Computed values

When Li₆Cl₄IBr (space group Cmmm) is calculated with DFT (LDA) (remark: doubtful: the cell and its end members may not have kept one structure), the mixing energy relative to Li₃Cl₂Br and Li₃Cl₂I in the I4/mmm structure is 5.768 meV atom⁻¹.